First-principles data

r2SCAN+rVV10 run on free-standing Hf0.5Zr0.5O2 slab (parent phase: non-polar orthorhombic Pbcn, orientation: (100), cation layers: 6), Miller indices referred to a 4.9 × 5.7 × 5.2 Å cell, alternating Hf and Zr planes, 1 O each replaced by 2 F per surface per 30 Å² cell (remark: not checked against measurements) finished: average bond length d_avg of F at the surface (cation coordination number 1) = 1.94 Å, average Bader charge q(F) at surface sites with 1 nearest-neighbour cation = -0.73 e, average bond length of 2-fold coordinated surface F = 2.10 Å, avg. Bader charge of surface F (CN = 2) = -0.75 e, average bond length of 2-fold coordinated surface O = 1.96 Å, avg. Bader charge of surface O (CN = 2) = -1.19 e